Computed values

formula & system & theory & shortest Co-W distance [Å] & Bader charge of the Co solute [e] & expansion normal to the boundary, relative to the clean one [Å] \\
\hline
Co at the Σ9 (114)[1-10] symmetric tilt grain boundary in bcc W & substituting for W, 2.35 solute atoms per nm² & r²SCAN & 2.47 & -0.59 & -0.19 \\